Computed values

- thermal CoCp2/CH₃CH(CH₃)OH ALD of Co on Co(0001), doses: 10 Pa for 2 s then 100 Pa for 10 s, with 5 s purges: a mean-field microkinetic model on r2SCAN+rVV10//rev-vdW-DF2 (worse than guessing on published processes) (remark: this model missed its lab check; the model has no sink for the precursor's carbon, so any that stays limits growth; saturation is unsure, as dense layers rebuild the surface; no growth of Co, with solid C favoured; that may be false, as this functional puts deposition too far uphill) net Co deposition per ALD cycle at 100 °C 0.00 atoms/nm², net Co deposition per ALD cycle at 200 °C 0.00 atoms/nm², net Co deposition per ALD cycle at 300 °C 0.00 atoms/nm², net Co deposition per ALD cycle at 400 °C 0.00 atoms/nm²
- thermal-mode ALD of CoSi₂, step 1 CoH(PF₃)₄, step 2 SiH₂I₂, on the CoSi₂(110) growth surface with both Co and Si in the terminating layer, doses: 10 Pa for 2 s then 100 Pa for 10 s, with 5 s purges: a mean-field microkinetic model on r2SCAN+rVV10//rev-vdW-DF2 (worse than guessing on published processes) (remark: this model missed its lab check; growth from the precursor alone may be false; some by-products' volatility is assumed; no growth of CoSi2; that may be false, as this functional puts deposition too far uphill) net Co deposition per ALD cycle at 100 °C 0.00 atoms/nm², net Si deposition per ALD cycle at 100 °C 0.0099 atoms/nm², net Co deposition per ALD cycle at 200 °C 0.00 atoms/nm², net Si deposition per ALD cycle at 200 °C 0.00 atoms/nm², net Co deposition per ALD cycle at 300 °C 0.00 atoms/nm², net Si deposition per ALD cycle at 300 °C 0.00 atoms/nm²